Simulation summary

Compound  System  Theory  Remark  Result
a 5-layer stack of InSe in AbbA CaaC AbbA BccB CaaC stacking  sites lettered from the bottom, anions in capitals  optB86b-vdW  not checked against measurements  calculated band-gap energy 0.60 eV
layered hexagonal (held flat) Zn0.67Mg0.33O with Li on 4.17% of the cation sites and compensating vacancies on 2.08% of the O sites  stress-free, one quasi-random Zn30Mg16Li2O47 cell  HSE06 on r2SCAN+rVV10 geometries  this method missed its lab check  calculated band-gap energy (counting any defect levels) 2.94 eV
polar orthorhombic (Pca21) HfO2 with Al on 6.25% of the cation sites and V on 6.25% of the cation sites  stress-free, one quasi-random Hf28Al2V2O64 cell, uniform polarization reversal with oxygen crossing the cation planes, through Pbcm  HSE06 on r2SCAN+rVV10 geometries  -  calculated band-gap energy (at the transition state) 3.17 eV
ZnO in the NaCl (B1) structure with 12.5% indium on the metal sites and compensating metal vacancies on 6.25% of them  stress-free, one quasi-random Zn39In6O48 cell  HSE06 on r2SCAN+rVV10 geometries  this method missed its lab check  calculated band-gap energy (counting any defect levels) 2.50 eV
α-In2Se3-type GaInTe3 QL, atomic order Te-Ga-Te-In-Te (bottom first)  the polar form is the one with its fourfold metal below, in the reversed form with its fourfold metal above, on the polar form's lattice  HSE06 on r2SCAN+rVV10 geometries  not checked against measurements; the reversed form is unstable  calculated band-gap energy 0.85 eV
ZrSSe/ZrSe2 heterobilayer (top/bottom) in AbC/AcB stacking, upper layer S-Zr-Se bottom to top  sites lettered from the bottom, anions in capitals, strained to a common lattice  optB86b-vdW  not checked against measurements  calculated band-gap energy 0.29 eV
wurtzite GaN alloyed with Lu at 33.3% of the cation sites  (0001) film at +2% biaxial strain, one quasi-random Ga32Lu16N48 cell, lowest unconstrained path found for polarization reversal in 48 formula units  HSE06 on r2SCAN+rVV10 geometries  -  calculated band-gap energy (at the transition state) 2.67 eV
α-In2Se3-type monolayer Ga2SSe2 (Se-Ga-S-Ga-Se, bottom to top)  relaxed from a polar start, fourfold metal below and sixfold above  LDA  not checked against measurements  calculated band-gap energy 1.31 eV